| Formula | Symmetry | Case | Functional | Remark | Result |
|---|---|---|---|---|---|
| MgAl3Si8 | R-3m | - | DFT-PBEsol | - | elastic stiffness c33 127.0 GPa; elastic stiffness c44 39.87 GPa; maximum phonon frequency at Γ (simulation cell) 420.2 cm-1; E_mix (ref. MgSi2 and AlSi2, both R-3m) 12.10 meV atom⁻¹; Poisson's ratio (Voigt–Reuss–Hill average) 0.246; longitudinal wave velocity of the polycrystalline aggregate 7.348 km/s |
| 2H-WSSe | P63mc | neutral W interstitial, 24-atom cell, from the pure elements | DFT (LDA) | doubtful: it includes the strain energy of another functional's geometry | defect formation enthalpy ΔH_f 3.95 eV |
| In3PSb2 | Pmm2 | - | DFT (r2SCAN) | - | volume 31.8 Å3/atom |
| NaSbSeTe (11-20) | R3m | 6.3 Å thick | HSE06@PBE | - | computed energy band gap 1.09 eV |